We ran HSE06 on Zr4GeC2As (P-6m2) and found that its theoretical E_gap is 0.0 eV.
When Al4As2BiN (I-4) is calculated with HSE06, the theoretical E_gap is 0.3 eV.
We ran HSE06 on Al2B3Ga2P7 (I-4m2) (in the unit cell of Ga2Al2B3As7) and found that its theoretical E_gap is 1.7 eV.
We ran HSE06 on ordered BeS0.5Se0.5 (I-42d) (at 10 GPa) and found that its theoretical E_gap is 3.5 eV.
We ran SCAN on Pt3Si2 (P-3m1) and found that its theoretical E_gap is 0.0 eV.
We ran LC-ωPBE on lead diselenide (PbSe2) (I4/mcm) and found that its theoretical E_gap is 4.5 eV.
When CuPd4 (Fmmm) is calculated with optB88-vdW, the theoretical E_gap is 0.0 eV.
When Sn3S2Te4 (P3m1) (on the lattice of Zr3S2Te4) is calculated with HSE12, the theoretical E_gap is 0.0 eV.